crystal, space group, system, method, remark, result, experimental value
Pb8S5Se3, Pm, "neutral Se-site vacancy (site 3 of 3), 32-atom supercell, referenced to the pure elements", LDA, doubtful: it includes the strain energy of another functional's geometry, ΔE_f 2.5 eV, -
ZnTa2Br6, C2/m, -, rev-vdW-DF2, -, heat of formation -0.9 eV/atom, -
BaH2SiP4O14, P-1, "O-site N (site 5 of 7), 3.57% N doping", HSE06, -, a 4.652 Å; b-axis lattice constant 6.609 Å; c lattice constant 9.170 Å; average distance from the impurity site to its closest neighbour 1.037 Å; ΔV/V (per-atom volumes) 0.174 %, -
Rh2SrO6, P-31m, -, PBEsol+SOC, -, net magnetization 0.2 μB per atom, -
AlPt7, Fm-3m, "neutral Pt-site vacancy (next to 2 Al and 10 Pt), 32-atom simulation cell", PBEsol+SOC, -, DOS within ~0.4 eV of E_F 0.921 states/eV per atom, -
Ni2SbTe3, P-3m1, "Ni-site Ga (next to 6 Te), 1/12 substitution", MACE-MPA-0 (machine-learned potential), -, substitution energy 0.1 eV, -
BiSnAg, F-43m, -, r2SCAN, -, a 6.905 Å, -
AlV4MgC2, P-6m2, "neutral C-site vacancy, 32-atom supercell, referenced to the pure elements", PBEsol, -, ΔE_f 3.0 eV, -
Pt4SrAs6, C2/c, "As-site Te (site 1 of 3), 1/24 substitution", optB88-vdW, doubtful: it includes the strain energy of another functional's geometry, substitution energy 0.6 eV, -
Zn4CaGe3, P4/mmm, "neutral O interstitial defect, 32-atom supercell, referenced to the pure elements", r2SCAN, -, ΔE_f -0.5 eV, -
Pd9MoMg2, P4/mmm, "neutral Pd-site vacancy (site 3 of 4), 48-atom supercell, referenced to the pure elements", vdW-DF3-opt1, doubtful: it includes the strain energy of another functional's geometry, ΔE_f 1.6 eV, -
HfTaC2, P4/nmm, "(100) surface, 9.6 Å film", HSE03, -, E_vac − E_F 3.6 eV, -
GaInAuCa(100) surface, C2/m, 10.4 Å slab, HSE06, -, calculated E_g 0.0 eV, -
Al2CuAg3(110) surface, P4mm, 10.7 Å slab, LDA, doubtful: it includes the strain energy of another functional's geometry, specific surface energy 1.3 J/m², -
Fe3Co3PdNi9, Pm, "Au substituting for Co (next to 1 Co, 2 Fe, 7 Ni and 2 Pd), 1 in 6", r2SCAN+rVV10, -, DOS within ~0.4 eV of E_F 0.782 states/eV per atom; spin polarization near E_F -65.93 %; total magnetic moment per cell 40.4 Bohr magnetons; largest atomic spin magnetic moment 3.147 Bohr magnetons, -
Nb6TaHf, Amm2, -, PET-OMat-S (machine-learned potential), -, heat of formation 0.0 eV/atom, -
Hf5BN4, I4/m, "N-site Se, 1/12 substitution", SevenNet-l3i5 (machine-learned potential), -, substitution energy 3.1 eV, -
bct Sn, I4/mmm, "(001) surface, 11.8 Å film", r2SCAN, doubtful, DOS within ~0.2 eV of E_F 0.589 states/eV per atom, -
NaCl-type InAs(110) surface, -, 4.0 Å slab, LDA, doubtful: it includes the strain energy of another functional's geometry, specific surface energy 0.6 J/m², "InAs (F-43m): surface energy = 0.43 J/m² (single crystal, (110) face, indentation)"
AgPtY, -, "(010) surface slab, slab thickness of about 14 Å, indexed in the ordered cell, Y atoms nearest the surface replaced with Lu", WC, -, DOS within ~0.2 eV of E_F 0.417 states/eV per atom, -
Co2La2Mg3, C2/m, -, MACE-MPA-0 (machine-learned potential), without LO-TO splitting, maximum zone-center phonon frequency (no LO-TO splitting) 239 1/cm, -
Al3RhLa3Ge2, P31m, -, rMGGAC, -, DOS within ~0.4 eV of E_F 0.344 states/eV per atom, -
CrB-type MoB(100) surface, -, 9.4 Å slab, HSE06, -, calculated E_g 0.0 eV, "bulk MoB (β, Cmcm): band gap = 0 eV (metallic, no gap)"
D024 ZrPt3, P63/mmc, "Hf substituting for Zr (site 2 of 2), 1 in 8", PET-OMat-S (machine-learned potential), -, substitution energy -0.2 eV, -
rock-salt NpS(110) surface, -, 9.6 Å slab, PBEsol+SOC, -, specific surface energy 1.6 J/m², -
Ni2YbB2C(100) surface, I4/mmm, 5.2 Å slab, r2SCAN, -, specific surface energy 2.3 J/m², -
PtCo2(100) surface, C2/m, 15.4 Å slab, r2SCAN, -, E_vac − E_F 4.7 eV, -
Pt4VSSe9, P3m1, "Se-site Te (site 8 of 9), 1/27 substitution", r2SCAN+rVV10, doubtful: it includes the strain energy of another functional's geometry, substitution energy 0.2 eV, -
In2ZnSc, Cmcm, "neutral H interstitial defect, 32-atom simulation cell", r2SCAN, -, DOS within ~0.4 eV of E_F 0.389 states/eV per atom, -
Cu2ZnSnS4, Pmn21, -, HISS+SOC, -, calculated gap between the highest occupied and lowest unoccupied levels 1.722 eV, -
Sc4Sb2PS, P2/m, "neutral Sb-site vacancy (site 1 of 2), 32-atom supercell, referenced to the pure elements", PET-OMAD-S (machine-learned potential), -, ΔE_f 2.6 eV, -
γ-MoC, P-6m2, -, HSE06, -, DOS within ~0.4 eV of E_F 0.158 states/eV per atom; VRH shear modulus G 276.9 GPa; VRH Young's modulus 672.7 GPa; elastic tensor component C11 695.9 GPa; elastic tensor component C12 240.7 GPa; elastic tensor component C13 178.5 GPa, -